r2SCAN+SOC gives Cs3H2F (Immm) an enthalpy of formation of -1.1 eV atom⁻¹.

HSE06 hybrid DFT predicts that Cd2HgSTe2 (Imm2) has an enthalpy of formation of -0.5 eV atom⁻¹.

MS-B86bl predicts that LiAg3I4 (I-42m) (remark: doubtful: it includes the strain energy of another functional's geometry) has an enthalpy of formation of -0.5 eV atom⁻¹.

vdW-DF2 predicts that Y2ZnAlC (P4/mmm) has an enthalpy of formation of -0.4 eV atom⁻¹.